First-principles data

formula  space group  case  theory  result
In<sub>2</sub>GaAlO<sub>6</sub>  #146  Zr-for-Al substitution, 1-in-4 replacement  DFT (PBE)  lattice parameter along the a axis 5.347 Å; lattice parameter c 14.10 Å; average bond length at the dopant site (6 nearest neighbors) 2.111 Å; per-atom volume change ΔV/V<sub>0</sub> 3.785 %
NbWSe<sub>3</sub>Te  #156  I-for-Se substitution (site 2 of 3), 1-in-12 replacement  PBE+D3(BJ)  lattice parameter along the a axis 3.405 Å; lattice parameter c 13.16 Å; average bond length at the dopant site (3 nearest neighbors) 2.810 Å; per-atom volume change ΔV/V<sub>0</sub> 1.985 %